| Formula | System | Functional | Remark | Result |
|---|---|---|---|---|
| amorphous In-Zn-O with In:Zn = 5:1 | O atom (neighbours Zn at 2.01 Å (which has 4 O), In at 2.09 Å (6 O), In at 2.13 Å (6 O), In at 2.35 Å (6 O)), pristine, quenched model 1 | r²SCAN | not checked against measurements; a learned potential made the glass | initial-state O 1s binding energy relative to the average for oxygen in the defect-free film 0.09 eV |
| non-crystalline InGaZnO4 formed by cooling at 3 kelvin per picosecond | O atom (bonded to 1 In, 1 Ga and 1 Zn; 3.66 Å from the defect) at an O vacancy holding one H (charge +1; as H on metal; the missing O was bonded to 2 In, 1 Ga and 1 Zn; nearest metals Ga at 1.6 Å, Zn at 2.0 Å, In at 2.2 Å, In at 2.6 Å and Zn at 3.3 Å) | r²SCAN | not checked against measurements; a learned potential made the glass; without the cell's charged background, about 0.2 eV higher per unit of positive charge; with the core hole its sign may differ | initial-state O 1s binding energy relative to the average for oxygen in the defect-free film 0.01 eV; initial-state contribution to the O 1s binding energy shift, referenced to the same atom with no defect present -0.11 eV |
| amorphous In-Zn oxide (In:Zn = 1:3) | O atom (bonded to 4 Zn; 2.81 Å from the defect) at an O vacancy (charge 0; the missing O was bonded to 1 In and 3 Zn; nearest metals Zn at 1.7 Å, In at 1.9 Å, Zn at 1.9 Å, Zn at 2.2 Å and Zn at 3.0 Å) | r²SCAN | not checked against measurements; a learned potential made the glass; it may ionize in a larger cell; with the core hole its sign may differ | initial-state O 1s binding energy relative to the average for oxygen in the defect-free film -0.18 eV; initial-state contribution to the O 1s binding energy shift, referenced to the same atom with no defect present 0.02 eV |
| amorphous In-Ga-Zn oxide (In:Ga:Zn = 1:3:6) | O atom (bonded to 1 In, 1 Ga and 2 Zn; 2.76 Å from the defect) at an O vacancy holding one H (charge +1; as H on metal; the missing O was bonded to 1 In, 1 Ga and 2 Zn; nearest metals Ga at 1.9 Å, Zn at 2.0 Å, Zn at 2.4 Å, In at 2.8 Å and Zn at 3.6 Å) | r²SCAN | not checked against measurements; a learned potential made the glass; without the cell's charged background, about 0.2 eV higher per unit of positive charge; with the core hole its sign may differ | initial-state O 1s binding energy relative to the average for oxygen in the defect-free film 0.33 eV; initial-state contribution to the O 1s binding energy shift, referenced to the same atom with no defect present 0.32 eV |